Computed values

Rb2GeS3 [C2/m]
functional: r²SCAN+rVV10
formation energy per atom: -1.12 eV per atom